compound & symmetry & functional & result \\
\hline
In$_4$Pd$_{17}$Se$_4$ & I4/m & r²SCAN & net magnetic moment 0.0 μB/atom \\
Ca$_2$Cu$_{17}$ & R$\bar{3}$m & r²SCAN & net magnetic moment 0.0 μB/atom \\
C$_2$NbTa$_2$ & C2/c & r²SCAN & volume 13 Å³/atom \\
HfTe$_4$ & P4/mcc & HSE & volume 32 Å³/atom \\